DFT results

Q: What does DFT-PBEsol give for Ga5SbAs6 [Pmm2]?
A: The volume per atom is 24.3 A^3/atom.

Task: estimate the DFT-PBE result for B1 ZrN (-2.4% uniaxial strain along [001], other dimensions held) (remark: without LO-TO splitting).
Answer: highest phonon wavenumber at q = 0 (without LO–TO splitting) 542 cm-1

Task: estimate the r2SCAN+D3(BJ) result for NbHfS3Te [P3m1] (at 0.5 GPa).
Answer: volume per atom 22.4 A^3/atom

Q: What does DFT (LDA) give for tetragonal Pb₂CO₂ [I-4m2] (remark: doubtful: it includes the strain energy of another functional's geometry)?
A: The formation energy per atom is 0.16 eV atom⁻¹.

Q: What does revTPSS give for rhombohedral ordered Ta₀.₅Nb₀.₅Si [R-3m]?
A: The N(E) within ~0.2 eV of EF is 0.632 states/eV per atom and the avg. Fermi velocity vF is 4.979 10⁵ m/s.

Task: estimate the DFT-PBEsol result for monoclinic AlMoB₃ [Cm].
Answer: volume per atom 10.1 A^3/atom

Q: What does DFT-PBEsol give for cubic W₃Ta [Pm-3n] (remark: without LO-TO splitting)?
A: The highest phonon wavenumber at q = 0 (without LO–TO splitting) is 233 cm-1.

Task: estimate the PET-OMat-S (machine-learned potential) result for monoclinic NiCo₂RuSi₈ [P2/m].
Answer: shear modulus (VRH average) 48.90 GPa, Young's modulus E in the Hill approximation 133.3 GPa, Poisson's ratio (Voigt–Reuss–Hill average) 0.363, aggregate compressional wave velocity VP 6.679 km/s, isotropic aggregate VS 3.095 km/s and ΘD (elastic) 434.6 K

Q: What does DFT-r2SCAN give for rhombohedral AlGaIr₄Be₂ [R-3m] (-1.6% biaxial strain in the (0001) plane)?
A: The strain perpendicular to the (0001) plane is 1.556 %.

Q: What does GFN1-xTB (tight binding) give for In2PAs [P-4m2] (remark: without LO-TO splitting)?
A: The highest phonon wavenumber at q = 0 (without LO–TO splitting) is 327 cm-1.

Task: estimate the MACE-MPA-0 (machine-learned potential) result for tetragonal SnGaAg [I4mm] (+1% biaxial strain in the (001) plane).
Answer: volume per atom 21.7 A^3/atom

Q: What does HSE06@PBE give for monoclinic Zn₄SSeTe₂ [Pm] (at 1.5 GPa)?
A: The calculated electronic band gap is 1.71 eV.